monoclinic Mg₂Cd₄SSe₅ [Pm], Sb(Se) defect (site 1 of 5), sublattice concentration 1/10
functional: PBEsol
remark: doubtful: the moment doesn't fit the electron count, so bands are partly filled on this k-mesh
net spin moment of the cell: 0.704 μB
largest spin moment on one atom: 0.173 μB

hexagonal Zr₅Ga₃ [P6₃/mcm]
functional: r²SCAN+SOC
density of states within about 0.4 eV of the Fermi level: 0.864 states/eV per atom

stannite Cu2ZnGeSe4 [I-42m], Sn substituting for Cu, 1 in 8
functional: HSE06
remark: doubtful: it includes the strain energy of another functional's geometry
substitution energy: 2.5 eV

Hf2Fe3Sn [P63/mmc], neutral Fe-on-Sn antisite, 36-atom cell, from the pure elements
functional: PET-OMat-S (machine-learned potential)
formation energy: 0.2 eV